Computed values

Calculations on monoclinic ordered Sn0.5Ge0.5Te [Pm] with r2SCAN+rVV10 yield a calculated smallest direct band-gap energy Eg,dir of 0.14 eV.

Calculations on NaAl(CO3)2 [R-3] with DFT (r2SCAN) yield a shear elastic modulus of 52 GPa and an elastic modulus of 128 GPa.

Calculations on orthorhombic Th4Ni4Si7 (thorium nickel silicide) [Cmcm] with DFT (r2SCAN) yield a mass density of 8.48 g/cc, an energy relative to competing phases of 28 meV atom⁻¹, an atomization energy per atom of 5.85 eV per atom and a DOS at EF of 0.47 per eV per atom.

With r2SCAN+rVV10, we obtain for tetragonal ordered Mg0.5Cd0.5Te0.25S0.75 [P-4m2] a ΔEf of -1.1 eV per atom.

With r2SCAN+U, we obtain for Li3NiFe2F12 [I41md] a ΔEf of -2.7 eV per atom.

With DFT (r2SCAN), we obtain for NaMoS2 [C2/c] a maximum on-site magnetic moment of 1.80 μ_B, a spontaneous magnetization of 0.00 T and an energetic preference for ferromagnetism over the lowest-lying alternative ordering of -180 meV per magnetic atom.

Calculations on rhombohedral Al2CaO6Te [R3] with hybrid DFT (HSE06) yield a calculated smallest direct band-gap energy Eg,dir of 4.74 eV.

With DFT (r2SCAN), we obtain for orthorhombic Mn2FeCl6 (manganese iron chloride) [Pnnm] a calculated VBM–CBM gap of 1.1 eV.

Calculations on Na2PdS2 [Cmc21] with hybrid DFT (HSE06) yield a ΔEf of -1.0 eV per atom.

Calculations on rhombohedral MnFe2S4 (manganese iron sulfide) [R3m] with DFT (r2SCAN) yield a maximum on-site magnetic moment of 3.92 μ_B, a spontaneous magnetization of 0.43 T, an absolute value of the spin polarization at EF of 6 % and an energetic preference for ferromagnetism over the lowest-lying alternative ordering of -246.8 meV per magnetic atom.

With hybrid DFT (HSE06), we obtain for Ac2AlTiO6 [I4/mmm] a calculated smallest direct band-gap energy Eg,dir of 2.12 eV and a mass density of 8.56 g/cc.

With DFT (r2SCAN), we obtain for cubic MgMnRh2 intermetallic [Fm-3m] a mass density of 8.33 g/cc, an atomization energy per atom of 4.42 eV per atom and a DOS at EF of 0.528 per eV per atom.

With r2SCAN+rVV10, we obtain for trigonal RuTcCl6 (ruthenium technetium chloride) [P-31m] a mass density of 3.68 g/cc, an energy relative to competing phases of -6 meV atom⁻¹ and an atomization energy per atom of 3.58 eV per atom.

Calculations on ZrCu2Zn [Fm-3m] with the RPA on formation and cohesion (on PBEsol's orbitals) (remark: from hcp Zr) yield a ΔEf^RPA of -0.25 eV per atom.

With DFT (r2SCAN), we obtain for orthorhombic CeCo2Ni2Si (cerium cobalt nickel silicide) [Cccm] a mass density of 8.22 g/cc, an energy relative to competing phases of 57 meV atom⁻¹, an atomization energy per atom of 4.95 eV per atom and a DOS at EF of 0.78 per eV per atom.

Calculations on tetragonal Zr2NiSb3 (zirconium nickel antimonide) [P-4m2] (treated as non-magnetic) with DFT (r2SCAN) yield an incompressibility of 103 GPa.

Calculations on tetragonal K2MoF5 (potassium molybdenum fluoride) [P4/mmm] with r2SCAN+U yield a ΔEf of -2.9 eV per atom.

With DFT (PBE), we obtain for K2CrF6 [Fm-3m] a ΔEf of -2.7 eV per atom.

With an optimally tuned hybrid (PBE-based), we obtain for trigonal Cl3Cs3I6Sb2 [P-3m1] an optimally tuned short-range exact-exchange fraction of 41.3 % and a spread Ω of the Wannier function used in the optimal tuning of 2.94 Å².

Calculations on orthorhombic Cs5Cd2Tl11 intermetallic [Amm2] with r2SCAN+rVV10 yield a ΔEf of -0.2 eV per atom.

Calculations on triclinic BaGa2GeSe6 [P1] with GW (G₀W₀@r2SCAN) yield a calculated VBM–CBM gap of 3.2 eV. Measurements on BaGa2GeSe6 (trigonal, R3) find a band gap of 2.22 eV.

Calculations on monoclinic Cl3H3NP [Cm] with r2SCAN+D4 yield a volume per atom of 18 A^3/atom.

Calculations on tetragonal KCaBi intermetallic [P4/nmm] with DFT (PBE) yield a ΔEf of -0.7 eV per atom.

With hybrid DFT (HSE06), we obtain for tetragonal K2BaO2 (potassium barium oxide) [I-42d] a calculated smallest direct band-gap energy Eg,dir of 2.99 eV, a mass density of 3.56 g/cc and an energy relative to competing phases of 40 meV atom⁻¹.